Calculated properties

zinc-blende SiGe [F-43m, cubic], (110) face, 5.9 Å thick hydrogen-passivated film; DFT (PBE) (remark: doubtful: it includes the strain energy of another functional's geometry); excess energy per unit surface area vs. the bulk and free H₂ molecules: 0.235 J m⁻²
4H-SiC [P6₃mc, hexagonal], (10-10) face, 10.7 Å thick hydrogen-passivated film; DFT (PBEsol); excess energy per unit surface area vs. the bulk and free H₂ molecules: -0.004 J m⁻²
lonsdaleite Ge, (11-20) face, 6.0 Å thick hydrogen-passivated film; DFT-LDA (remark: doubtful: it includes the strain energy of another functional's geometry); excess energy per unit surface area vs. the bulk and free H₂ molecules: 0.300 J m⁻²